According to SOGGA, Cu4MoSO10 (Cm) has a density of states within about 0.4 eV of the Fermi level of 0.424 states/eV per atom.

According to DFT-r2SCAN, SrCaPt8B2 (P6/mmm) has a density of states within about 0.4 eV of the Fermi level of 0.462 states/eV per atom.

At the DFT-r2SCAN level, a neutral Pt_{Mg} center in tetragonal Pt6YMg (No. 123) (32-atom cell) shows a density of states within about 0.4 eV of the Fermi level of 0.778 states/eV per atom.

According to DFT-PBEsol, monoclinic Al3Zn2La2 (No. 11) has a density of states within about 0.4 eV of the Fermi level of 0.618 states/eV per atom.

At the DFT-HSE06 level, a neutral P vacancy in MgIrP (Pnma) (24-atom cell) shows a density of states within about 0.4 eV of the Fermi level of 0.186 states/eV per atom.

According to DFT-r2SCAN, cubic Cu3Co4CaO12 (No. 204) has a density of states within about 0.4 eV of the Fermi level of 0.310 states/eV per atom, a spin polarisation near the Fermi level of 12.49 % and a largest spin moment on one atom of 1.533 μB.

According to DFT (LDA), an I_{S} center (site 2 of 6) in trigonal W3NbS6Te2 (No. 156) (1 in 18) has a density of states within about 0.4 eV of the Fermi level of 0.224 states/eV per atom.

According to BEEF-vdW, tetragonal Ni2HfSi2 (No. 139) has a density of states within about 0.4 eV of the Fermi level of 0.541 states/eV per atom.

At the DFT-PBEsol level, a neutral V_{Cr} center in tetragonal AgCrY2C (No. 123) (30-atom cell) shows a density of states within about 0.4 eV of the Fermi level of 0.626 states/eV per atom, a spin polarisation near the Fermi level of -12.61 %, a net spin moment of the cell of 9.337 μB and a largest spin moment on one atom of 1.997 μB.

According to DFT-r2SCAN, Cd substituting for Al in La2Ir4AlSn3 (P-4m2) (1 in 4) has a density of states within about 0.4 eV of the Fermi level of 0.568 states/eV per atom.

At the DFT-r2SCAN level, cubic Mo5Nb3 (No. 229) shows a density of states within about 0.4 eV of the Fermi level of 0.548 states/eV per atom.

At the HISS level, trigonal NbTa5C3 (No. 156) shows a density of states within about 0.4 eV of the Fermi level of 0.198 states/eV per atom.

According to DFT-PBEsol, a neutral Si_{P} center in monoclinic La6SiP2S3 (No. 12) (36-atom cell) (remark: doubtful: it relaxed to a cell whose proportions differ from the given one's by over 8%) has a density of states within about 0.4 eV of the Fermi level of 0.341 states/eV per atom.

At the DFT (LDA) level, orthorhombic NiCu3O4 (No. 69) shows a density of states within about 0.4 eV of the Fermi level of 0.622 states/eV per atom and a largest spin moment on one atom of 0.000 μB.

According to DFT-PBEsol, rhombohedral NbHf3N4 (No. 166) (remark: doubtful) has a density of states within about 0.4 eV of the Fermi level of 0.335 states/eV per atom.

According to DFT-HSE06, orthorhombic Mo2S2TeSe (No. 44) has a density of states within about 0.4 eV of the Fermi level of 0.393 states/eV per atom.

At the TASK level, a S_{Se} center (5-fold site) in cubic Y6CaSe8 (No. 225) (12.5% S) shows a density of states within about 0.4 eV of the Fermi level of 0.227 states/eV per atom.

At the BLYP level, ZrRh6Ge4 (P-6m2) shows a density of states within about 0.4 eV of the Fermi level of 0.487 states/eV per atom.

At the DFT-r2SCAN level, Ba4RhP (P-1) shows a density of states within about 0.4 eV of the Fermi level of 0.622 states/eV per atom.

According to DFT-r2SCAN, a neutral C interstitial in CaY8 (I4/mmm) (27-atom cell) has a density of states within about 0.4 eV of the Fermi level of 1.575 states/eV per atom.

According to rev-vdW-DF2, an O_{N} center in trigonal NbZrCN (No. 156) (11.1% O) has a density of states within about 0.4 eV of the Fermi level of 0.261 states/eV per atom.

According to OFR2, Fe3Si (Fm-3m) has a density of states within about 0.4 eV of the Fermi level of 0.827 states/eV per atom, a spin polarisation near the Fermi level of -4.63 % and a largest spin moment on one atom of 2.543 μB. Experimentally, it has an ordered moment of 2.15 μB (Cu2MnAl type, for Fe, Fe II site).

According to r2SCAN+D3(BJ)+SOC, a B_{N} center in tetragonal MoTaN (No. 129) (1 in 8) has a density of states within about 0.4 eV of the Fermi level of 0.268 states/eV per atom.

According to DFT-r2SCAN, rhombohedral BiY2Te (No. 166) has a density of states within about 0.4 eV of the Fermi level of 0.423 states/eV per atom.

At the r2SCAN+D3(BJ)-ATM+SOC level, trigonal GaCuPdY3Mg3 (No. 143) shows a density of states within about 0.4 eV of the Fermi level of 0.686 states/eV per atom.

At the DFT-PBEsol level, a Se_{O} center (site 3 of 3) in monoclinic Ca6O5F (No. 12) (1 in 15) shows a density of states within about 0.4 eV of the Fermi level of 0.204 states/eV per atom.

According to DFT-HSE06, a neutral Vac_{C} center (site 1 of 3) in monoclinic V6C5 (No. 12) (33-atom cell) has a density of states within about 0.4 eV of the Fermi level of 0.335 states/eV per atom.

At the mBEEF level, orthorhombic nickel titanium (No. 63) shows a density of states within about 0.4 eV of the Fermi level of 0.818 states/eV per atom.

According to DFT-PBEsol, Ni3In2Se2 (R-3m) has a density of states within about 0.4 eV of the Fermi level of 0.501 states/eV per atom.

According to revTPSS, tetragonal Ru2YbSi2 (No. 139) has a density of states within about 0.4 eV of the Fermi level of 0.423 states/eV per atom.

According to GFN1-xTB (tight binding), tetragonal Ge13C (No. 119) has a density of states within about 0.4 eV of the Fermi level of 0.093 states/eV per atom.

At the DFT-PBEsol level, rhombohedral PdMgSrBa (No. 160) shows a density of states within about 0.4 eV of the Fermi level of 0.756 states/eV per atom.